Computed values

Formula  Space group  System  Functional  Remark  Result
Al at the coincidence interface of W(001) with TiN(001)  -  one solute atom per 0.80 nm², matched at 8:9 surface cells, rotated by 45°, TiN strained by -0.2% and -0.2%  RPBE  not checked against measurements; an idealized interface, with no sites tried inside the TiN  segregation energy from a substitutional site in bulk W (negative if bound) (most stable site) -1.00 eV
a-InGaZnO4 (cooling rate 3 K/ps)  -  metal with a share of the trapped electrons at an O vacancy (charge 0)  r2SCAN ΔSCF  not checked against measurements; a learned potential made the glass; some sites may ionize in a larger cell; some sites include a lasting rearrangement of the glass  core-level In 3d binding-energy shift (relative to its element's mean in the defect-free film, mean over the 9 sites where it's bonded to 5 O) -0.36 eV
substitutional nitrogen (N_O) near the interface in an amorphous Al2O3-on-InGaZnO4 stack, both layers amorphous  -  in the amorphous InGaZnO4, 6.6 Å away from interface 2  TASK  one site in one model; includes a wider rearrangement of the stack; an unsure charge correction; the same calculation in HSE06 missed its lab check  transition level above valence band of amorphous InGaZnO4 (+5/-1) 1.06 eV
CuCl(s)  F-43m  etch reaction CuCl(s) + N2H4(g) → CuCl(N2H4)(g)  rev-vdW-DF2//r2SCAN+rVV10  only r2SCAN+rVV10 has a lab check's verdict  overall reaction energy per atom removed 0.34 eV
monoclinic HfO2  P21/c  Bi on Hf's site, charge 0, spin 1/2, about C1 symmetry, nucleus: O with 3 Hf at 2.11 to 2.24 Å and 1 Bi at 2.33 Å, 2.33 Å from the atom with the most spin  DD-PBE0 on HSE06 geometries  this charge is never the stable one  isotropic ¹⁷O hyperfine coupling a -30.0 MHz; axial ¹⁷O hyperfine coupling b (A∥ = a + 2b) -10.7 MHz; quadrupole coupling eQVzz/h of ¹⁷O -1.95 MHz; net spin on the atom (in its Voronoi cell) 0.067 electrons
SiHCl2 adsorbed on Si-terminated tetragonal MoSi2(112) precovered with 1.8 C6H6 per nm²  -  1.65 nm² cell  RPBE//rev-vdW-DF2  the same calculation in rev-vdW-DF2 missed its lab check on clean surfaces; an adsorbed state may be short-lived; the clean surface's cell may differ in width  change in adsorption energy from the clean surface (positive if weaker) 0.31 eV
(100) germanium with a 2×1 dimer reconstruction and every dimer atom singly H-terminated  -  etch step (*Ge)GeI3 → *GeI + GeI2(g) (GeI2 leaving; once the site has reacted with 2 HI), simulation cell of 1.28 nm²  r2SCAN+rVV10  may include the relief of strain in an etched pit  zero-point correction to the reaction energy (to the separated products) -0.03 eV
HfO2:(Y,Ta) in the polar Pca2₁ phase, on 6.25% and 6.25% of cation sites respectively  -  epitaxial constraint: polar phase (001), biaxial strain +2%, orientation of lowest energy for this phase, 1 SQS, Hf28Y2Ta2O64  PBEsol  not checked against measurements  energy relative to the polar Pca21 film -11.3 meV per formula unit
AlN(0001), with OH on three in four of the top Al atoms and H2O on the rest  -  surface O atom (bonded to H and Al; accepting an H bond from O; level with the adsorbate-free surface's top heavy atom) beside intact adsorbed AlCl3, coverage 1.00 per nm²  PBEsol ΔSCF on r2SCAN+rVV10 geometries  its lab check passed, but had no case like this; the slab has an unscreened polarization field; the surface is metastable, as it has a lower form; the slab's own field lowers the top's lines by roughly 0.55 eV against the substrate's; a bond of the surface opens  core-level O 1s binding energy (from the vacuum level of the adsorbate-free surface, calibrated to one measured line) 536.35 eV
initially bare β-Si3N4(10-10), after adsorbing 1.5 H per nm²  -  reaction 1/2 H2(g) → H(surface), 1.32 nm² cell  RPBE//r2SCAN+rVV10  not checked against measurements  mean reaction energy (from zero up to this coverage) -1.44 eV
cubic Y2O3  Ia-3  N on O's site next to a vacancy of O, charge +2, spin 1/2, about C1 symmetry, nucleus: O with 4 Y at 2.21 to 2.34 Å, 3.28 Å from the atom with the most spin  HSE06  -  isotropic ¹⁷O hyperfine coupling a -2.22 MHz; axial ¹⁷O hyperfine coupling b (A∥ = a + 2b) -2.02 MHz; quadrupole coupling eQVzz/h of ¹⁷O -0.89 MHz; field-gradient asymmetry η 0.43; net spin on the atom (in its Voronoi cell) 0.011 electrons; net p spin on the atom (in its PAW sphere) 0.010 electrons
4H-SiC  P63mc  F on C's site next to Sc on Si's site, 4H polytype, charge +2, on the C site with 4 Si at 1.88 to 1.90 Å and the Si site with 4 C at 1.88 to 1.89 Å  r2SCAN  such values missed their lab check  initial-state Si 2p binding-energy shift from the perfect crystal (one atom 2.4 Å from the defect's centre) 1.87 eV; initial-state C 1s binding-energy shift from the perfect crystal (one atom 2.6 Å from the defect's centre) -0.09 eV; initial-state C 1s binding-energy shift from the perfect crystal (one atom 2.7 Å from the defect's centre) -0.13 eV; initial-state Si 2p binding-energy shift from the perfect crystal (one atom 2.7 Å from the defect's centre, the lower in value of 2 sorts there) 1.76 eV; initial-state Si 2p binding-energy shift from the perfect crystal (one atom 2.7 Å from the defect's centre, the higher in value of 2 sorts there) 1.82 eV; initial-state C 1s binding-energy shift from the perfect crystal (one atom 2.8 Å from the defect's centre) -0.17 eV